DFT results

Q: What does DFT-HSE06 give for silicon-site rhodium in 4H-SiC (on the hexagonal site of Si, net spin 0 μB at charge +1 and 1 μB at charge 0)?
A: The mass-weighted lattice relaxation ΔQ between the +1 and 0 charge states is 0.75 amu^½ Å and the largest atomic displacement between the +1 and 0 charge states is 0.10 Å.

Task: estimate the DFT-HSE06 result for Hg on Si's site in α-quartz SiO2 [P3221] (net spin 1 μB at charge -1 and 0 μB at charge -2, in a metastable form at charge -2).
Answer: mass-weighted lattice relaxation ΔQ between the -1 and -2 charge states 2.61 amu^½ Å and largest atomic displacement between the -1 and -2 charge states 0.25 Å

Task: estimate the DFT-r2SCAN result for gallium-site rhenium in monoclinic InGaZnO4 [#10] (with its cations ordered, net spin 0 μB at charge +4 and 1 μB at charge +3) (remark: one charge would lose its carrier to a band).
Answer: mass-weighted lattice relaxation ΔQ between the +4 and +3 charge states 2.39 amu^½ Å and largest atomic displacement between the +4 and +3 charge states 0.10 Å

Task: estimate the DD-r2SCAN result for As on Hf's site in monoclinic HfO2 [P21/c] (net spin 1 μB at charge -4 and 0 μB at charge -5) (remark: it has rearranged away from the named sites; one charge is never the lowest (negative U)).
Answer: mass-weighted lattice relaxation ΔQ between the -4 and -5 charge states 3.44 amu^½ Å and largest atomic displacement between the -4 and -5 charge states 0.19 Å

Task: estimate the DFT-r2SCAN result for iridium at an interstitial site in alpha-Al2O3 (net spin 0 μB at charge -1 and 1 μB at charge -2) (remark: the same atoms are lower as another defect).
Answer: mass-weighted lattice relaxation ΔQ between the -1 and -2 charge states 8.78 amu^½ Å and largest atomic displacement between the -1 and -2 charge states 1.22 Å

Q: What does HISS give for gallium-site gold in wurtzite GaN (net spin 3 μB at charge +1 and 2 μB at charge 0)?
A: The mass-weighted lattice relaxation ΔQ between the +1 and 0 charge states is 2.73 amu^½ Å and the largest atomic displacement between the +1 and 0 charge states is 0.16 Å.

Task: estimate the DFT-HSE06 result for interstitial H near the interface of amorphous Al2O3 on amorphous In3GaZn2O8 (2.8 Å into the amorphous In3GaZn2O8 from interface 1, bonded to 1 O at charge +1, bonded to 1 In + 1 Zn at charge -1) (remark: one site in one model; one charge is only metastable; its depth differs with its charge; this method missed its lab check; includes rebonding).
Answer: 1D configuration coordinate offset ΔQ, charge states +1/0 9.6 amu^½ Å

Task: estimate the DFT-HSE06 result for zinc on the hafnium site near the interface of a-HfO2 on a-InGaZn4O7 (4.7 Å into the amorphous HfO2 from interface 1, at a site bonded to 7 O) (remark: one site in one model; its depth differs with its charge; this method missed its lab check; includes rebonding).
Answer: 1D configuration coordinate offset ΔQ, charge states 0/-2 17.9 amu^½ Å